Calculated properties

compound, space group, system, functional, remark, result
Hf on Si's site near the interface of monoclinic HfO2(001) on amorphous SiO2, -, "1.6 Å into the amorphous SiO2 from interface 2, at a site bonded to 4 O", TASK, one site in one model; includes a wider rearrangement of the stack; its depth differs with its charge; the same calculation in HSE06 missed its lab check, defect effective U parameter centered on charge state 0 5.88 eV
magnesium oxide, -, "Ga–B complex (Ga(Mg)–B(Mg)), charge +1, spin 1/2, about Cs symmetry, nucleus: B with 3 O at 1.53 Å and 3 Mg at 2.53 Å, part of the defect and with the most spin", r2SCAN on HSE06 geometries, this charge is never the stable one; in a test radical the isotropic part was over 25% off the all-electron value, isotropic ¹¹B hyperfine coupling constant 685 MHz; A_dip(¹¹B) (A∥ = A_iso + 2A_dip) 37.9 MHz
cubic indium oxide, -, "substitutional N impurity at the O site (N(O)), charge +2, spin 1/2, about C1 symmetry, nucleus: N with 1 O at 1.39 Å and 3 In at 2.29 to 2.32 Å, part of the defect and with the most spin", r2SCAN on HSE06 geometries, in a test radical the isotropic part was over 25% off the all-electron value, isotropic part of the nitrogen-14 hyperfine tensor 47.8 MHz; ¹⁴N anisotropic hyperfine constant b (A∥ = a + 2b) 33.7 MHz
S-doped cubic BN (F-43m) with 1.56% of the N sites substituted (1.3×10²¹ cm⁻³), -, "periodic dopants in charge state q = 0, undoped lattice parameters from r2SCAN, w/o SOC", r2SCAN, not checked against measurements, "doping-induced shift of the lowest level of the split conduction band edge -0.173 eV; spectral weight (split conduction band edge, lowest level) 33 %; ΔE of the second-lowest split CBM level (doped minus undoped) -0.127 eV; fraction of conduction-band-edge spectral weight in the second lowest of the split levels 66 %"
fluorinated m-ZrO2(-111) with 18.0 F/nm², -, "reaction Zr(CH3CN)2* + 4 F* → Zr vacancy + ZrF4(CH3CN)2(g) at a top Zr atom (originally bonded to 6 F; already out on the surface, 6.4 Å from its lattice site), on a reconstructed surface, cell area 1.33 nm²", ωB97M-V//r2SCAN+rVV10, "not checked against measurements; a state may be metastable; includes a rearrangement of the surface; the surface has many rebuilt forms, and lower ones may exist; the surface is metastable, as it has a lower form", energy required for desorption of the etch product 4.27 eV
a-InGaZnO (In:Ga:Zn = 2:1:2), -, "O atom (bonded to 1 In and 2 Ga; 3.56 Å from the defect) at interstitial H (charge -1; as H on metal; nearest metals Ga at 1.7 Å, In at 1.8 Å, Zn at 3.0 Å, In at 3.0 Å and Zn at 3.1 Å)", HSE06 on r2SCAN geometries, such values missed their lab check; a learned potential made the glass; usually not the lowest form at this charge; includes a lasting rearrangement of the glass, nuclear quadrupole coupling constant C_Q of ¹⁷O 5.63 MHz
"AlN:Si (P63mc, [Si] = 1.3×10²¹ cm⁻³, 2.78% of Al sites)", -, "neutral dopant superlattice, lattice fixed at the undoped r2SCAN value, C_s site, without SOC", HSE06 on r2SCAN geometries, "not checked against measurements; another form is close in energy, and other methods may prefer it; other states lie between the host-like edges", "calculated bandgap shift upon doping, measured between the host-like band edges 0.011 eV; calculated E_g between filled and empty bands (doped supercell, sampled k-points) 0.908 eV"
thermal ALD of Mo on Mo(321) using MoOCl4 and Al(CH3)3, -, "doses: 10 Pa for 2 s then 100 Pa for 10 s, with 5 s purges", a mean-field microkinetic model on rev-vdW-DF2 (worse than guessing on published processes), "this model missed its lab check; every site acts as a step edge in the model; saturation is unsure, as dense layers rebuild the surface; no growth of Mo; that may be false, as this functional puts deposition too far uphill", net growth per cycle (GPC) of Mo at 300 °C 0.12 atoms/nm²
monoclinic hafnium oxide, P2_1/c, "Sc–C complex (Sc(Hf)–C(O)), charge 0, spin 1/2, on the O site with 3 Hf at a mean 2.08 Å, about C1 symmetry, nucleus: O with 1 C at 1.39 Å, 1 Sc at 2.11 Å and 2 Hf at 2.23 to 2.73 Å, 1.39 Å from the atom with the most spin", r2SCAN on HSE06 geometries, -, ¹⁷O quadrupole coupling constant -8.04 MHz; integrated spin magnetization in the atom's Voronoi volume 0.109 electrons
the aqueous equilibrium [Ru(CH3N5)2(OH)2(H2O)2]⁺ ⇌ [Ru(CH2N5)(CH3N5)(OH)2(H2O)2] + H⁺, -, "ligand, in any protonation state: 5-aminotetrazolate", ωB97M-V/C-PCM//B3LYP-D4 with no outer waters and a literature proton hydration energy, the same calculation in ωB97M-V/SMD missed its lab check, −log₁₀ K_a (T = 25 °C) 4.6
cubic diamond (carbon), -, "O–N complex (O(C)–N(C)), charge state -1, Cs symmetry", RPBE at r2SCAN's lattice, -, ⟨d(O–C)⟩ over 2 C neighbors of the defect O 1.383 Å; ⟨d(N–C)⟩ over 3 C neighbors of the defect N 1.447 Å
first transition state in the aqueous cleavage of the Ge-Ge bond of GeH(GeH3)(OH)-GeH3 (a cluster model of germanium) by F⁻ with NH4⁺, -, "3 further explicit waters, etchant at 1 mol/L, its parts already together, direct path with no adduct; at this point: Ge-F forms and Ge-Ge breaks", B3LYP-D4/C-PCM, -, Ge–Ge_LG distance (LG: leaving group) 3.237 Å; magnitude of the imaginary vibrational frequency 43 cm⁻¹; forming Ge–F bond distance 1.857 Å; forming bond–leaving group bond angle 166 deg